DFT results

bare, unpassivated (110) NiAl, surface Al atom (bonded to 6 Ni and 4 Al, and to In of the adsorbate; 0.1 Å below the adsorbate-free surface's top heavy atom; one of 2 alike) beside reacted InMe3 (split into C2H6In (on Al and Ni) and CH3 (on Al and Ni)), coverage 1.08 × 10¹⁴ cm⁻² | RPBE ΔSCF on r2SCAN+rVV10 geometries (remark: its lab check passed, but had no case like this; its calibration, in a metal, may not carry over; other products may be lower) | core-level Al 2p3/2 binding energy (from the Fermi level, calibrated to one measured line): 72.46 eV
unsupported (100) nanosheet comprising 5 cationic layers of m-ZrO2 (P21/c), clean surface | r2SCAN+rVV10 (remark: not checked against measurements) | mean bond length of O bound to 2 cations (at the face with the lower vacuum level): 2.05 Å | mean Bader charge of O bound to 2 cations (at the face with the lower vacuum level): -1.27 e | mean bond length of O bound to 3 cations (at the face with the lower vacuum level): 2.09 Å | mean Bader charge of O bound to 3 cations (at the face with the lower vacuum level): -1.31 e
CHC* + O* → C2* + OH* step on the (211) surface of Rh | harmonic transition-state theory on rev-vdW-DF2 (remark: this method missed its lab check on barriers) | log10 of the forward rate constant in s⁻¹ (200 °C, per site at unit coverages): -7.1 | log10 of the forward rate constant in s⁻¹ (300 °C, per site at unit coverages): -3.5 | log10 of the forward rate constant in s⁻¹ (400 °C, per site at unit coverages): -1.0 | log10 of the backward rate constant in s⁻¹ (300 °C, per site at unit coverages): -1.5
charge-compensated Mo-doped polar orthorhombic ZrO2 (Pca2_1) with Mo on 6.25% and vacancies on 3.12% of the cation sites, zero stress, single Zr29Mo2O64 SQS, homogeneous polarization switching via the tetragonal phase | r2SCAN+rVV10 (remark: this method missed its lab check; real films switch at far lower fields) | intrinsic coercive field from the path's steepest slope (forward): 9.5 MV/cm | intrinsic coercive field from the path's steepest slope (backward): 7.4 MV/cm
gaseous Mo(MeCp)2⁺, quartet, cation of: bis(methylcyclopentadienyl)molybdenum | ωB97M-V//ωB97X-D3(BJ) (remark: the doublet is spin-contaminated, so the true gap may differ much) | electronic energy of the doublet relative to the quartet: 0.56 eV
InGaZnO4 (P2/m), N on O's site next to a vacancy of In, Ga and Zn ordered in rows, charge 0, spin 1, on the In site with 6 O at a mean 2.19 Å and the O site with 1 Ga and 3 In at a mean 2.15 Å, about C1 symmetry | PBEsol on HSE06 geometries (remark: such values missed their lab check; not corrected for spin contamination; values under 150 MHz may be the supercell's) | zero-field splitting D (spin-spin part only): 26511 MHz | size of the zero-field splitting E (spin-spin part only): 112 MHz
mixed-dimer (2×4) reconstruction of otherwise bare InP(001), reaction H2(g) + CH3* → H* + CH4(g) (exchange with a surface group; the molecule's H atom bonds to the surface group's C atom, and the rest of the molecule stays on the surface) at a surface In atom, P-H at a neighbouring site, 2.77 nm² periodic surface cell | HSE06-D3(BJ)//r2SCAN+rVV10 (remark: not checked against measurements) | activation barrier (from the adsorbed state): 1.83 eV | transition-state energy (relative to the separated reactants): 1.75 eV | reverse barrier (from the adsorbed products): 2.40 eV
an isolated pair of neutral Na and Re atoms, lowest electronic state found, head-on collision, by centre-of-mass energy | scalar-relativistic LDA (remark: not checked against measurements; lacks spin-orbit coupling, which matters here) | distance of closest approach (at 1 eV): 2.053 Å | distance of closest approach (at 3 eV): 1.850 Å | distance of closest approach (at 10 eV): 1.532 Å | distance of closest approach (at 30 eV): 1.267 Å | distance of closest approach (at 100 eV): 0.985 Å
formation of the MoF5⁺/H⁻ ion pair in electron collisions with free MoHF5 molecules | B2GP-PLYP-D3(BJ)//ωB97X-D3(BJ) (remark: not checked against measurements) | thermochemical threshold energy at 0 K: 10.55 eV
the reaction SiH2OCH(CH2N(CH3)2)(CH3)* → SiHOCH(CH2N(CH3)2)(CH3)* + H* on Ni/Si-terminated NiSi(111) | harmonic transition-state theory on r2SCAN+rVV10//rev-vdW-DF2 (remark: the same calculation in rev-vdW-DF2 missed its lab check on barriers; the surface itself rearranges; the barrier may be too low, as DFT didn't follow the whole path) | log10 of the backward rate constant in s⁻¹ (300 °C, per site at unit coverages): 6.1
aqueous conversion of [V(OH)2(H2O)4]⁺ (octahedral, triplet) to [V(OH)2(H2O)3]⁺ (trigonal bipyramidal, triplet), balanced with H2O(l) | r2SCAN-D4/SMD//B3LYP-D4 with no outer waters (remark: not checked against measurements) | standard Gibbs energy change at 25 °C: 5.0 kJ/mol
InGaZnO4 (R3m) with Sn on 4% of the Ga sites (4.9×10²⁰ cm⁻³), crystal with Ga and Zn in separate layers, periodic array of neutral dopants, at the undoped r2SCAN lattice, no spin-orbit coupling | TASK on r2SCAN geometries (remark: the same calculation in HSE06 missed its lab check) | optical effective mass along c (undoped host with as many electrons in rigid bands): 0.376 m_e | optical effective mass perpendicular to c (undoped host with as many electrons in rigid bands): 0.366 m_e
4H-silicon carbide (P63mc), point defect N_i, overall spin moment 0 μB when the defect charge is +1, 1 μB when it is 0 | DFT (r2SCAN) (remark: such barriers missed their lab check, and real ones can be far lower) | classical capture barrier from the configuration-coordinate curves (electron capture at charge +1): 1.48 eV | Marcus capture barrier (electron capture at charge +1): 1.61 eV | classical capture barrier from the configuration-coordinate curves (hole capture at charge 0): 0.03 eV | Marcus capture barrier (hole capture at charge 0): 0.02 eV
CoSi (cobalt monosilicide) (P213), nitrogen atoms inserted at random interstitial positions, c = 3.1/100 per lattice site | LDA on PBEsol geometries | density of states at the Fermi level: 0.23 states/(eV atom)
Ag diffusing along the Σ7 (321) grain boundary with symmetric tilt about [-111] in face-centred cubic Au | RPBE (remark: the same calculation in r2SCAN missed its lab check) | migration barrier of the pair of substitutional Ag and a vacancy on Au sites (along [-111]): 0.38 eV | migration barrier of the pair of substitutional Ag and a vacancy on Au sites (along [1-45]): 0.43 eV
unsupported 6-cation-layer Hf0.5Zr0.5O2 (110) slab cleaved from the tetragonal P42/nmc phase, orientation given in the axes of a 3.6 × 3.6 × 5.2 Å cell, Hf planes alternating with Zr planes, both faces clean | PBEsol on r2SCAN+rVV10 geometries (remark: not checked against measurements; it may have no barrier to the lower form; only metastable) | surface energy (mean of both faces): 1.86 J/m2 | energy relative to the bulk monoclinic (P21/c) phase: 614.8 meV per cation | magnitude of the difference between its faces' vacuum levels: 0.01 eV